First-principles data

## amorphous SiO₂ surface model (OH coverage = 4.1 nm⁻²), band of the bend of OH bonded to Si (the lower in wavenumber of 2 such; 3 modes per cell) at the reacting site before the step O-H* + O-Ru(C5H5)* → (O)2Ru* + CpH (earlier: RuCp2 binds at O-H and loses Cp as CpH), 1.5 nm² supercell
rev-vdW-DF2 results
remark: not checked against measurements; one small patch, and a learned potential made the glass
infrared band strength per cell for out-of-plane polarisation: 71 km/mol